Calculated properties

| compound | symmetry | method | remark | heat of formation [eV per atom] |
|---|---|---|---|---|
| Li3AgCl4 | I-42m | HSE | - | -1.63 |
| Ge3Si3C2 | Cm | BLYP | - | 0.30 |
| Al₂TaTi₃N₂ | P3m1 | WC | doubtful: it includes the strain energy of another functional's geometry | -1.28 |
| Ga₂ScN₃ | Imm2 | vdW-DF-C09 | - | -1.18 |
| InTiHfN | P3̄m1 | HSE | - | -1.10 |
| NbZr₃N₄ | Pmm2 | mBEEF | doubtful: it includes the strain energy of another functional's geometry | -1.64 |
| Se₂Br | C2/m | TM | doubtful: it includes the strain energy of another functional's geometry | -0.13 |
| Zn₃PdRh₂ | P4/mmm | PET-OMat-S (machine-learned potential) | - | -0.46 |
| alpha-ThSi2-type LaGe₂ | - | MACE-MPA-0 (machine-learned potential) | - | -0.69 |
| InScY | P4/nmm | r²SCAN | - | -0.48 |
| PdPt3Ge4 | Pm | r²SCAN | - | -0.47 |
| In₂Au₃AgCa₂ | P4̄m2 | HSE | - | -0.52 |
| Al₂Sc₃N₅ | C2/m | PET-MAD-S 1.6 (machine-learned potential) | - | -1.85 |
| AuNa₂Cl | Fm3̄m | DFT-LDA | - | -0.85 |
| SbGa3Se4Te2 | Cm | r2SCAN+SOC | doubtful: it includes the strain energy of another functional's geometry | -0.44 |
| AlGaBaSe₄ | P4/nbm | rMS-RPBEl | - | -1.21 |
| Sr₄S₃Se | Pm3̄m | GGA-PBEsol | - | -2.17 |
| In₆AsSb₅ | Pmm2 | rev-vdW-DF2 | doubtful: it includes the strain energy of another functional's geometry | -0.07 |
| AlIn₄P₂N₃ | Imm2 | GGA-PBEsol | - | -0.12 |
| NiTiSb | P4/nmm | GGA-PBEsol | - | -0.48 |
| TaTlCsSI₅ | Imm2 | DFT-LDA | - | -1.07 |
| Sn3Si11 | I-4m2 | GGA-PBEsol | - | 0.10 |
| Y2Cu2Te | P-6m2 | DFT-LDA | - | -0.72 |
| ScTlFr₂Cl₆ | Fm3̄m | r²SCAN | - | -2.18 |